The reaction O-Si(nPr)(OMe)2* + H2O → O-Si(nPr)(OH)(OMe)* + MeOH (co-reactant's ligand exchange; following O-H* + Si(nPr)(OMe)3 → O-Si(nPr)(OMe)2* + MeOH; the grafted Si is bonded to one O of the surface) on OH-covered a-SiO2 with 4.1 OH nm⁻² (1.45 nm² slab cell) was studied in transition-state theory on HSE06-D3(BJ)//r²SCAN+rVV10 (remark: r2SCAN+rVV10 missed its lab check on barriers; one patch of a glass that a learned potential made), where its log rate (base 10, s⁻¹ per free site) with the gas at 1 Torr as the initial state, at 100 °C equals -8.2, its log rate (base 10, s⁻¹ per free site) with the gas at 1 Torr as the initial state, at 200 °C equals -6.3, its log rate (base 10, s⁻¹ per free site) with the gas at 1 Torr as the initial state, at 300 °C equals -5.0, its log rate (base 10, s⁻¹ per free site) with the gas at 1 Torr as the initial state, at 400 °C equals -4.0, its log10 k (s⁻¹) for barrier crossing from the adsorbed state, 100 °C equals -1.2 and its log10 k (s⁻¹) for barrier crossing from the adsorbed state, 200 °C equals 1.5.
The etch step (*Si)2SiF2 + H2O(g) → (*Si)SiF2(OH) + *SiH (H2O breaking the Si-Si back bond; once the site has reacted with 1 F2) on Si(100)-2×1 with the dangling bond of every dimer atom saturated by one F (periodic slab with a lateral area of 1.18 nm²) was studied in transition-state theory on HSE06-D3(BJ)//r²SCAN+rVV10 (remark: r2SCAN+rVV10 missed its lab check on barriers), where its log10 of the rate of passage through the TS in s⁻¹ per free site from the gas-phase reactant at 1 Torr and 25 °C equals -8.7, its log10 of the rate of passage through the TS in s⁻¹ per free site from the gas-phase reactant at 1 Torr and 250 °C equals -4.3, its log10 of the rate of passage through the TS in s⁻¹ per free site from the gas-phase reactant at 1 Torr and 600 °C equals -1.8, its log₁₀ of the surface reaction rate constant k (s⁻¹) from the adsorbed state at 25 °C equals -5.2, its log₁₀ of the surface reaction rate constant k (s⁻¹) from the adsorbed state at 250 °C equals 1.9 and its log₁₀ of the surface reaction rate constant k (s⁻¹) from the adsorbed state at 600 °C equals 5.7.